Computed values

| Crystal | Symmetry | Method | Heat of formation [eV/atom] |
|---|---|---|---|
| Fr$_{2}$TlRhF$_{6}$ | Fm$\bar{3}$m | r2SCAN meta-GGA | -2.39 |
| InTaO$_{4}$ | Cmmm | r2SCAN meta-GGA | -2.58 |
| KAuH2F8 | C2/m | r2SCAN meta-GGA | -1.65 |
| Pd$_{5}$ZnAl$_{2}$ | I4/mmm | r2SCAN meta-GGA | -0.71 |
| SrAg2SiSe2S2 | C2 | r2SCAN meta-GGA | -0.94 |
| Hf$_{6}$Fe$_{5}$Ga | Immm | r2SCAN meta-GGA | -0.17 |
| SrEuAl$_{3}$O$_{7}$ | Cmm2 | r2SCAN meta-GGA | -3.29 |
| Pt5SnSi | P4/mmm | r2SCAN meta-GGA | -0.57 |
| V2Rh9Zn | P4/mmm | r2SCAN meta-GGA | -0.35 |
| Ti2VO5(OH) | P21/c | r2SCAN+U | -2.77 |
| Rb$_{3}$LiPa$_{2}$Te$_{6}$ | C2/m | r2SCAN+rVV10 | -1.23 |
| Mg$_{3}$Zr$_{2}$Ga$_{3}$ | Pmmm | r2SCAN meta-GGA | -0.41 |
| BaIr$_{2}$Al$_{2}$ | P4/nmm | r2SCAN meta-GGA | -0.66 |
| Sn$_{2}$GeAsP$_{2}$ | Fmm2 | r2SCAN meta-GGA | 0.03 |
| SbICl$_{6}$ | P$\bar{1}$ | r2SCAN+rVV10 | -0.71 |
| Rb$_{2}$Zn$_{2}$Te$_{2}$S | C2/m | r2SCAN+rVV10 | -0.98 |
| LaCuAg$_{2}$ | C2/c | r2SCAN meta-GGA | -0.20 |
| Zn$_{5}$Al | Amm2 | r2SCAN meta-GGA | 0.04 |
| C10H2F4 | P21/c | r2SCAN+rVV10 | -0.16 |
| Y$_{5}$Co$_{2}$Al$_{2}$ | Pbam | r2SCAN meta-GGA | -0.28 |
| Ba$_{2}$CaMg$_{16}$ | R3m | r2SCAN meta-GGA | -0.07 |
| GdNi$_{2}$Si$_{2}$ | I4/mmm | r2SCAN meta-GGA | -0.84 |
| C$_{6}$H$_{7}$Br$_{2}$NO | P2$_{1}$/c | r2SCAN+rVV10 | -0.06 |
| PdSe$_{2}$Br$_{6}$ | P$\bar{1}$ | r2SCAN+rVV10 | -0.24 |